PET-OMat-S (machine-learned potential) run on TiMoCoAl (space group Pmmm, #47) (remark: without LO-TO splitting) finished: top optical phonon = 383 cm⁻¹
DFT (PBE) run on Ni2PdSn (space group Fm-3m) (remark: without LO-TO splitting) finished: top optical phonon = 209 cm⁻¹
PET-OMat-S+D3(BJ) (machine-learned potential) run on BiSbS2 (space group P3m1) (remark: without LO-TO splitting) finished: top optical phonon = 263 cm⁻¹
PET-OMat-S (machine-learned potential) run on Nb₂CSi (space group R3̄m, #166) (remark: without LO-TO splitting) finished: top optical phonon = 621 cm⁻¹